| Crystal | Space group | Case | Method | Remark | Result | lab value |
|---|---|---|---|---|---|---|
| Ce5Hf2O12 | C2/m | - | r2SCAN | - | average volume per atom 15.1 A^3/atom | - |
| MnPd3Cu4 | Pmm2 | - | r2SCAN | - | B_0 159 GPa | - |
| TaZn3(221) | Pm-3m | - | r2SCAN | - | surface energy γ 2.29 J m-2 | - |
| Nb4AlC3(10-11) | P63/mmc | - | r2SCAN | - | surface energy γ 2.37 J m-2 | - |
| Ni5Ge | Cmme | - | r2SCAN | - | magnetic moment 0.00 μB/atom | - |
| CdZn15Ti16O48 | R3 | - | r²SCANh | - | theoretical E_g^SOC 4.20 eV; D_calc 5.32 g/cc; E_compound − E_competing phases 39 meV atom⁻¹ | - |
| HfAs(170) | Cmcm | - | r2SCAN | - | WF 4.23 eV | - |
| TiW2Re | Immm | - | PBEsol | - | D_calc 16.39 g/cc; E_compound − E_competing phases 24 meV atom⁻¹; electronic density of states at the Fermi level N(E_F) 0.46 per eV per atom | - |
| BiInS2 | P21/c | no spin | r²SCAN+rVV10 | - | D_calc 6.09 g/cc; atomization energy per atom 3.32 eV/atom | - |
| TlIn7(AsF6)8 | R-3 | - | r2SCAN | - | average volume per atom 15.1 A^3/atom | - |
| Mn5Pd15B | P4/mmm | - | r2SCAN | the magnetic order is undecided | maximum local moment m_max 4.29 μB; J_s 0.90 T; absolute spin polarisation at the Fermi level 26 %; magnetic energy difference ΔE = E_other − E_FM (lowest-energy other order) 1 meV per magnetic atom | - |
| Mn5Fe | Cmmm | (010) surface | r2SCAN | - | ΔE_ads of undissociated H2O at the r²SCAN level -0.42 eV | - |
| Bi3Ga5O12 | Ia-3d | interstitial Al | the study of a defect (r²SCAN, against HSE06's band edges, with one trapped carrier's self-interaction removed) | - | ΔH_f of the defect at E_F = E_VBM + E_g/2 in its most favorable growth limit 4.23 eV; midgap interstitial formation energy E_form relative to the elemental phase -0.96 eV | - |
| GeNb2O6 | Pnma | - | HSE06 | - | theoretical E_gap 2.61 eV | - |
| Sm2Cd3Sn3(112) | Pmmm | - | r²SCAN+rVV10 | - | surface energy γ 0.94 J m-2 | - |
| antimony telluride | Pnma | - | HSE06+D3 | - | theoretical E_gap 0.63 eV | Sb2Te3 (phase not stated): band gap = 0.3 eV (approximate value, p-type) |
| Cu2InAlSe4(102) | I-4 | - | r2SCAN | - | surface energy γ 0.50 J m-2 | - |
| normal spinel magnesium gallate | - | - | HSE06 | - | theoretical E_gap 5.17 eV | - |
| KCu2TaSe4 | Ama2 | - | the study of doping limits (r²SCAN+rVV10, against HSE06's band edges) | - | n-type doping limit below the CBM 0.80 eV; p-type doping limit above the VBM -0.27 eV; doping limit (lesser of n-type and p-type) -0.27 eV | - |
| NaPt3B(10-12) | P6/mmm | - | r2SCAN | - | surface energy γ 1.56 J m-2 | - |
| La6Zn2O10(O2) | Cm | - | r2SCAN | - | formation energy per atom -3.06 eV/atom | - |
| Sr2HoNbO6 | Fm-3m | - | r2SCAN | - | D_calc 6.09 g/cc; E_compound − E_competing phases 64 meV atom⁻¹ | - |
| Ca5Cr3O12 | Pnma | - | HSE06 | - | theoretical E_gap 0.00 eV | - |
| potassium triniobate | P21/m | - | r2SCAN | - | D_calc 4.00 g/cc; E_compound − E_competing phases 75 meV atom⁻¹; atomization energy per atom 6.35 eV/atom | - |
| AgIr2O6 | P-31m | - | r2SCAN | - | modulus of rigidity (G) 36 GPa; E 97 GPa | - |
| CaRh6As4 | P-6m2 | - | r2SCAN | - | B_0 186 GPa | - |
| ThSiTe | I4/mmm | - | r2SCAN | - | magnetic moment 0.00 μB/atom | - |
| TlSmW2O8 | C2/c | - | HSE06 | 4f levels left out | theoretical minimum direct band gap 4.45 eV | - |
| PtCuZn2 | Pmmn | - | r2SCAN | - | magnetic moment 0.00 μB/atom | - |
| AuW7Se16 | Cm | - | HSE06 | - | theoretical E_gap 0.00 eV | - |
| Hf2MoPd | Fm-3m | - | r2SCAN | - | magnetic moment 0.00 μB/atom | - |
| mercuric oxide(213) | I4/mmm | - | r2SCAN | - | surface energy γ 0.16 J m-2 | - |